amorphous In-Ga-Zn oxide (In:Ga:Zn = 2:3:1), O atom (bonded to 1 In, 1 Ga and 1 Zn; 2.80 Å from the defect) at an O vacancy holding two H (charge +2; as one H on metal and a hydroxyl; the missing O was bonded to 1 In and 2 Ga; nearest metals Ga at 1.9 Å, In at 1.9 Å, Ga at 3.1 Å, Ga at 3.2 Å and Ga at 3.6 Å) / r2SCAN (remark: such values missed their lab check; a learned potential made the glass; includes a lasting rearrangement of the glass) / ¹⁷O QCC (C_Q) 5.32 MHz / EFG asymmetry parameter η 0.67
a-GaZnO (Ga:Zn = 5:1), O atom (bonded to 2 Ga and 1 Zn; 3.40 Å from the defect) at an O vacancy holding two H (charge +2; as one H on metal and a hydroxyl; the missing O was bonded to 3 Ga; nearest metals Ga at 1.9 Å, Ga at 2.0 Å, Ga at 2.1 Å, Zn at 3.0 Å and Ga at 3.1 Å) / HSE06 on r2SCAN geometries (remark: such values missed their lab check; a learned potential made the glass; the sign means little, as η is near 1) / ¹⁷O QCC (C_Q) 4.15 MHz
amorphous In-Ga oxide (In:Ga = 1:2), O atom (bonded to 1 In and 2 Ga; 2.85 Å from the defect) (the lower in coupling of 2 such) at an O vacancy holding two H (charge +2; as one H on metal and a hydroxyl; the missing O was bonded to 3 Ga; nearest metals Ga at 2.0 Å, Ga at 2.1 Å, Ga at 2.3 Å, Ga at 2.8 Å and Ga at 3.1 Å) / LAK on r2SCAN geometries (remark: such values missed their lab check; a learned potential made the glass) / ¹⁷O QCC (C_Q) 4.52 MHz
a-InGaO (In:Ga = 1:5), O atom (bonded to 3 Ga; 2.70 Å from the defect) at an O vacancy holding one H (charge -1; as H on metal; the missing O was bonded to 1 In and 2 Ga; nearest metals Ga at 1.4 Å, Ga at 1.6 Å, In at 2.4 Å, Ga at 2.8 Å and Ga at 3.4 Å) / HSE06 on r2SCAN geometries (remark: such values missed their lab check; a learned potential made the glass; metals trap two of the electrons, and in HSE06 such forms are almost never as stable as charge +1) / ¹⁷O QCC (C_Q) 6.03 MHz
a-InGaO (In:Ga = 2:1), O atom (bonded to 3 In and 1 Ga; 2.81 Å from the defect) at interstitial H (charge -1; as a hydroxyl; nearest metals Ga at 2.4 Å, In at 2.7 Å, In at 2.8 Å, Ga at 2.8 Å and In at 3.0 Å) / r2SCAN (remark: such values missed their lab check; a learned potential made the glass; it may ionize in a larger cell; metals trap two of the electrons, and in HSE06 such forms are almost never as stable as charge +1) / ¹⁷O QCC (C_Q) 2.24 MHz / EFG asymmetry parameter η 0.30
Ga₂O₃ in the amorphous phase, O atom (bonded to 3 Ga at 1.81 to 1.95 Å), defect-free, quenched sample 6 / LAK on r2SCAN geometries (remark: such values missed their lab check; a learned potential made the glass) / ¹⁷O QCC (C_Q) 3.87 MHz
a-GaZnO (Ga:Zn = 1:5), O atom (bonded to 4 Zn; 2.80 Å from the defect) at an O vacancy with one H 2.4 Å away (charge -1; as H on metal; the missing O was bonded to 4 Zn; the metals nearest to the vacant site are Zn at 1.6 Å, Zn at 1.6 Å, Zn at 1.8 Å, Zn at 2.3 Å and Zn at 3.2 Å) / r2SCAN (remark: such values missed their lab check; a learned potential made the glass; the structure isn't a minimum in HSE06; it may ionize in a larger cell; metals trap two of the electrons, and in HSE06 such forms are almost never as stable as charge +1) / ¹⁷O QCC (C_Q) -2.29 MHz / EFG asymmetry parameter η 0.52
a-GaZnO (Ga:Zn = 1:2), O atom (bonded to 1 Ga and 3 Zn; 3.19 Å from the defect) at an O vacancy (charge 0; the missing O was bonded to 2 Ga and 1 Zn; nearest metals Zn at 1.5 Å, Ga at 1.9 Å, Ga at 2.4 Å, Ga at 2.9 Å and Zn at 3.2 Å) / r2SCAN (remark: such values missed their lab check; a learned potential made the glass; includes a lasting rearrangement of the glass) / ¹⁷O QCC (C_Q) -2.13 MHz / EFG asymmetry parameter η 0.70
amorphous InGaZnO_x (In/Ga/Zn molar ratio 1/4/1), O atom (bonded to 1 Ga and 3 Zn; to 1 Ga and 2 Zn without the defect; 3.11 Å from the defect) at an O vacancy (charge +2; the missing O was bonded to 1 In, 1 Ga and 1 Zn; nearest metals Ga at 2.0 Å, Zn at 2.3 Å, In at 2.8 Å, Ga at 3.1 Å and Zn at 3.1 Å) / r2SCAN (remark: such values missed their lab check; a learned potential made the glass; includes a lasting rearrangement of the glass) / ¹⁷O QCC (C_Q) -2.50 MHz / EFG asymmetry parameter η 0.61
InGaZnO₄ quenched into the amorphous state at 3 K ps⁻¹, O atom (bonded to 2 Ga and 1 Zn at 1.80 to 2.00 Å), defect-free, quenched sample 6 / r2SCAN with semicore states (remark: such values missed their lab check; a learned potential made the glass) / ¹⁷O QCC (C_Q) 5.40 MHz
amorphous In-Zn oxide (In:Zn = 5:1), O atom (bonded to 3 In; to 4 In without the defect; 3.26 Å from the defect) at an O vacancy with one H 3.7 Å away (charge -1; as H on metal; the missing O was bonded to 3 In; the metals nearest to the vacant site are In at 1.9 Å, In at 2.0 Å, In at 2.4 Å, In at 2.7 Å and Zn at 4.0 Å) / HSE06 on r2SCAN geometries (remark: such values missed their lab check; a learned potential made the glass; the structure isn't a minimum in HSE06; it may ionize in a larger cell; metals trap two of the electrons, and in HSE06 such forms are almost never as stable as charge +1; the sign means little, as η is near 1) / ¹⁷O QCC (C_Q) -4.90 MHz
amorphous InGaZnO_x (In/Ga/Zn molar ratio 1/1/2), O atom (bonded to 2 In and 2 Zn; 3.92 Å from the defect) at an O vacancy with one H 3.1 Å away (charge -1; as H on metal; the missing O was bonded to 2 Ga and 1 Zn; the metals nearest to the vacant site are In at 1.8 Å, Zn at 2.1 Å, Ga at 2.7 Å, In at 3.0 Å and Ga at 3.1 Å) / r2SCAN (remark: such values missed their lab check; a learned potential made the glass; it may ionize in a larger cell; metals trap two of the electrons, and in HSE06 such forms are almost never as stable as charge +1) / ¹⁷O QCC (C_Q) 1.03 MHz / EFG asymmetry parameter η 0.51